tetragonal potassium trichlorocuprate(I) (K₂CuCl₃) (No. 139) | GGA-PBEsol | conduction-band effective mass 0.44 m_0
tetragonal Bi₄Hf₅ (No. 87) | HSE | calculated E_g 0.00 eV
ZnGaNO (Pca21), -3% uniaxial strain along [100] | GGA-PBEsol | conduction-band effective mass 0.16 m_0
trigonal CoRu₇Ta₂ (No. 156) | HSE | D(E) averaged from about 0.2 eV below to about 0.2 eV above E_F 0.606 states/eV per atom | degree of spin polarisation around E_F -2.24 % | largest local spin magnetic moment μ_spin 2.209 μ_B